Computed values

We ran rev-vdW-DF2 on Rh(CH2CHCH2)(CO)2 adsorbed on Al/Rh-terminated RhAl(110) precovered with 4.0 C2H5 per nm² (1.01 nm² cell) (remark: the layer rearranges into a higher form than its reference, and a lower one may exist) and found that its minimum adsorbate–surface Rh–Al distance is 2.51 Å, its shortest bond from adsorbate Rh to surface Rh is 2.81 Å, its minimum adsorbate–surface C–Rh distance is 1.97 Å, its max. Rh-C bond length (adsorbate) is 2.22 Å, its maximum C-C bond length within the adsorbate is 1.41 Å and its max. C-O bond length (adsorbate) is 1.19 Å.